Task: estimate the optB88-vdW//rev-vdW-DF2 result for the reaction MoOF4* → MoOF3* + F* on Mo(110) precovered with 23.2 B per nm² (1.12 nm² cell) (remark: the same calculation in rev-vdW-DF2 missed its lab check on clean surfaces' barriers; DFT didn't follow the whole path).
Answer: activation energy from the adsorbed reactant 0.15 eV and E$_{TS}$ − E(gas-phase reactant) -0.55 eV

Task: estimate the r2SCAN with HSE06 band edges result for a substitutional Mo impurity at the Al site ($\mathrm{Mo_{Al}}$) in cubic ordered Ga$_{0.75}$Al$_{0.25}$P (P$\bar{4}$3m) (ordered phase of the alloy, optimal growth conditions for incorporation, chemical potentials of -0.47 eV (Mo) and -0.55 eV (Al) relative to their elemental references) (remark: not checked against measurements).
Answer: E$_{f}$(q = -3, E$_{F}$ = E$_{VBM}$) 9.73 eV and E$_{form}$ (E$_{F}$ at midgap) 2.78 eV

Q: What does PBEsol ΔSCF on r2SCAN+rVV10 geometries give for a surface Co atom (bonded to 9 Co, and to Cl of the adsorbate; level with the adsorbate-free surface's top heavy atom; one of 8 alike) beside reacted InCl3 (split into In (on Co) and 3 × Cl (on Co)) on bare Co(0001) (coverage 1.19 per nm²) (remark: its lab check passed, but had no case like this; other products may be lower; about the mean of a spin-split line)?
A: The Co 2p3/2 BE shift from the substrate signal is -0.22 eV.

Q: What does RPBE//rev-vdW-DF2 give for the reaction CH3CH2I* → CH2CH2I* + H* on Ru(0001) precovered with 1.9 (MeCp) per nm² (1.59 nm² cell) (remark: an adsorbed state may be short-lived; the saddle is mainly another motion than the bond's breaking; further bonds break past the saddle; the top lies below the separated reactants or products)?
A: The reverse activation barrier from the separately adsorbed products is -0.29 eV.

Q: What does HSE06 hybrid DFT give for the N–N complex ($\mathrm{N_{O}}$–$\mathrm{N_{O}}$) in ordered Hf$_{0.5}$Zr$_{0.5}$O$_{2}$ (Pc) (polar orthorhombic phase, Hf and Zr in alternate (001) planes, charge +1, spin 1/2, on the O site with 1 Hf and 2 Zr at a mean 2.11 Å and the O site with 1 Hf and 2 Zr at a mean 2.11 Å, about C1 symmetry, nucleus: N with 1 N at 1.36 Å, 1 Zr at 2.06 Å and 1 Hf at 2.16 Å, part of the defect and with the most spin)?
A: The smallest-magnitude principal value of the ¹⁴N hyperfine tensor is -7.18 MHz, the principal component of A(¹⁴N) with the second-largest magnitude is -8.85 MHz, the largest-magnitude principal value of the ¹⁴N hyperfine tensor is 75.1 MHz and the core polarisation term of the ¹⁴N isotropic HFCC is -27.8 MHz.

Task: estimate the LAK on r2SCAN geometries result for the 12 In atoms in amorphous indium gallium oxide with an atomic In:Ga ratio of 1:5 (quenched structure 3, no defects) (remark: such values missed their lab check, which had only other elements; a learned potential made the glass).
Answer: average magnitude of the ¹¹⁵In quadrupole coupling constant C_Q over all In atoms 207 MHz, mean absolute ¹¹⁵In quadrupolar coupling constant C_Q over the 5 sites coordinated by 5 O atoms 209 MHz and mean absolute ¹¹⁵In quadrupolar coupling constant C_Q over the 7 sites coordinated by 6 O atoms 205 MHz

Task: estimate the DFT (PBEsol) result for the band of the antisymmetric N-C stretch of CH3 bonded to N (mixed with the rock of CH3 bonded to N; 2 modes per cell) at the reacting site after the step O-SiMe3* + Sn(NMe2)4 → O-Sn(NMe2)3* + SiMe3(NMe2) (earlier: SiMe3(NMe2) binds at O-H and loses NMe2 as HNMe2) on α-cristobalite SiO2(101) with 4.9 single silanols per nm² (1.6 nm² cell) (remark: not checked against measurements; the product may have lower forms; rough, from few k-points).
Answer: infrared band strength per cell, summed over the two in-plane axes 68 km/mol

Task: estimate the r2SCAN+rVV10 result for an unsupported 5-cation-layer HfO$_{2}$ (111) slab cleaved from the cubic Fm-3m phase (HF uptake: 1 per 44 Å² per face) (remark: not checked against measurements; the film left that phase as it relaxed, and what it became depends on the search).
Answer: bond length averaged over surface fluorine atoms attached to 1 cation 1.94 Å, average Bader charge q(F) at surface sites with 1 nearest-neighbour cation -0.72 e, average surface M–O_3c bond length 2.15 Å, average Bader charge on surface O atoms bonded to 3 cations -1.32 e, average surface M–O_4c bond length 2.21 Å and average Bader charge on surface O atoms bonded to 4 cations -1.34 e

Q: What does DD-PBE0 on HSE06 geometries give for the Mn–vacancy complex ($\mathrm{Mn_{Ga}}$–$\mathrm{Vac_{Ga}}$) in gallium mononitride (charge +1, spin 2, about C1 symmetry, nucleus: Ga with 4 N at 1.93 to 1.94 Å, 4.53 Å from the atom with the most spin) (remark: a state with opposed spins is lower; the ground state is unsure)?
A: The nuclear quadrupole coupling constant (NQCC) of gallium-69 is 8.22 MHz and the Voronoi spin population of the atom is -0.002 electrons.

Q: What does r2SCAN+rVV10 give for O-vacancy defect near the interface of an amorphous La$_{2}$O$_{3}$ film on amorphous SiO$_{2}$ (2.4 Å into the amorphous La2O3 from interface 1, total charge 0, reaction: the O vacancy + H2 → 2 H on its cations) (remark: one path at one site in one model; a doubtful saddle; no saddle lies above both ends; a lower spin state wasn't relaxed; not checked against measurements)?
A: The transition-state energy, E$_{TS}$, with the bare neutral site and H$_{2}$ in the gas phase as the energy zero is 0.04 eV.

Task: estimate the r2SCAN meta-GGA result for an O atom (bonded to 2 In and 1 Ga; 2.79 Å from the defect) at interstitial H (charge +1; as a hydroxyl; nearest metals Ga at 2.4 Å, Ga at 2.5 Å, Ga at 2.9 Å, Ga at 2.9 Å and In at 3.4 Å) in amorphous InGaZnO_x (In/Ga/Zn molar ratio 2/3/1) (remark: not checked against measurements; a learned potential made the glass; without the cell's charged background, about 0.2 eV higher per unit of positive charge; with the core hole its sign may differ).
Answer: initial-state O 1s core-level binding energy shift relative to the O average in the defect-free film -0.59 eV and O 1s binding energy shift in the initial-state approximation, relative to the same atom without the defect -0.03 eV

Task: estimate the RPBE result for diffusion of the Si self-interstitial along the coincidence interface of C54 TiSi2(001) with N-terminated TiN(111) (7:19 surface cell match, 4.2° rotation, TiN strained by -3.1% and -3.6%, a < b < c setting) (remark: the same calculation in r2SCAN missed its lab check; an idealized interface).
Answer: ΔE$_{seg}$ (reference: same defect in bulk TiSi$_{2}$, negative = segregation favored) -1.98 eV